Task: estimate the MACE-MPA-0 (machine-learned potential) result for Mn2Co5Si (Pbam).
Answer: lowest Γ-point phonon frequency excluding acoustic modes (imaginary reported as negative) 69.27 1/cm

Task: estimate the HSEsol result for orthorhombic LaScO2Se (Cmcm, No. 63).
Answer: calculated direct band gap 3.152 eV

Task: estimate the GGA-PBEsol result for cubic Zn3GeO (Pm-3m, No. 221).
Answer: atomic volume 14.3 Å³ per atom

Task: estimate the GGA-PBEsol result for NaNbWO6 (P-421m) (-1% biaxial strain in the (001) plane).
Answer: calculated direct band gap 2.451 eV

Task: estimate the GGA-PBEsol result for triclinic Fe10MnCo (P-1, No. 2).
Answer: enthalpy of formation 0.02 eV atom⁻¹

Q: What does HSE12s+SOC give for trigonal TiNb3C2P2 (P3m1, No. 156)?
A: The atomic volume is 13.0 Å³ per atom.

Task: estimate the r²SCAN result for hexagonal K2ScInO4 (P-6m2, No. 187) (ε_biax = +1% in the (0001) plane) (remark: doubtful).
Answer: directionally averaged hole effective mass (harmonic mean) 1.317 m0

Q: What does r²SCAN give for PtAg3 (Pm-3m)?
A: The calculated density is 12.95 g/cc, the nearest-neighbor distance averaged over all atoms is 2.865 Å, the lattice parameter a is 4.052 Å and the min. NN distance for Pt is 2.865 Å.

Q: What does MACE-MPA-0 (machine-learned potential) give for trigonal Ni2AgCuAl6 (P3m1, No. 156)?
A: The elastic constant C44 is 59.62 GPa, the ν_VRH is 0.285, the polycrystalline longitudinal sound velocity is 6.116 km s⁻¹, the polycrystalline shear wave velocity is 3.355 km s⁻¹ and the Debye characteristic temperature from elastic data is 451.4 K.

Q: What does AM05 give for tetragonal LiAlSe2 (I-42d, No. 122)?
A: The atomic volume is 23.5 Å³ per atom.

Q: What does GGA-PBEsol give for YNiAl3 (Pnma) (-0.75% uniaxial strain along [010])?
A: The density of states N(E) averaged over approximately EF ± 0.4 eV is 0.452 states/eV per atom, the elastic strain energy is 0.517 meV per atom and the longitudinal stress in uniaxial tension (+) or compression (−) is -1.230 GPa.

Q: What does HSE06 give for orthorhombic Co6Mg3Al2Si (Immm, No. 71) (at 4.5 GPa)?
A: The atomic volume is 11.3 Å³ per atom.

Q: What does r2SCAN+D3(BJ) give for monoclinic CuSnO2 (C2/m, No. 12) (ε_biax = -3% in the (010) plane)?
A: The magnetic moment per atom is 0.00 μ_B/atom.

Q: What does GGA-PBEsol give for Au2Ag6Bi (Immm) (+1.5% shear strain between [100] and [001]) (remark: doubtful)?
A: The density of states N(E) averaged over approximately EF ± 0.2 eV is 0.250 states/eV per atom.

Q: What does PET-MAD-S 1.6 (machine-learned potential) give for orthorhombic Nb2C3 (Cmcm, No. 63)?
A: The atomic volume is 10.1 Å³ per atom.

Q: What does r²SCAN give for orthorhombic CrIn2Se2S2 (Imma, No. 74) (moments aligned ferromagnetically)?
A: The enthalpy of formation is -0.76 eV atom⁻¹.

Task: estimate the r2SCAN+D3(BJ) result for rhombohedral Te3As4 (R-3m, No. 166) (+3% uniaxial strain parallel to [0001]) (remark: doubtful: the k-mesh, or the interpolation on it, may be too coarse).
Answer: density of states N(E) averaged over approximately EF ± 0.4 eV 0.197 states/eV per atom

Task: estimate the GGA-PBEsol result for Mg2Zr4CN (P-3m1).
Answer: enthalpy of formation -0.75 eV atom⁻¹

Task: estimate the LDA result for MnPd2In (I4/mmm).
Answer: atomic volume 15.0 Å³ per atom

Task: estimate the GGA-PBEsol result for tetragonal Zn4O3Te (I-42m, No. 121).
Answer: elastic constant C44 43.90 GPa, ν_VRH 0.370, polycrystalline longitudinal sound velocity 4.828 km s⁻¹, polycrystalline shear wave velocity 2.194 km s⁻¹ and Debye characteristic temperature from elastic data 300.2 K

Q: What does optB86b-vdW give for In2C3N6 (C2/m)?
A: The calculated direct band gap is 1.620 eV.

Q: What does GGA-PBEsol give for orthorhombic Ti2Pb3 (Fdd2, No. 43)?
A: The density of states N(E) averaged over approximately EF ± 0.2 eV is 0.864 states/eV per atom.

Q: What does HSE12s give for ThCr2Si2-type BaPd2As2 (I4/mmm) (at 4.5 GPa)?
A: The atomic volume is 19.9 Å³ per atom.

Q: What does rigid-ion Morse (force field) give for rhombohedral ZnSnO3 (R32, No. 155)?
A: The shear modulus (VRH average) is 75.61 GPa, the Young's modulus E in the Hill approximation is 196.0 GPa, the elastic constant C11 is 268.7 GPa, the elastic constant C12 is 112.7 GPa, the elastic constant C13 is 97.62 GPa and the elastic constant C33 is 285.7 GPa.